DFT results

We ran PBEsol on Ti2CAl (space group R-3m) (at 2 GPa) and found that its D(E) averaged from about 0.2 eV below to about 0.2 eV above E$_F$ is 0.369 states/eV per atom and its Fermi velocity averaged over the Fermi surface is 3.785 10⁵ m/s.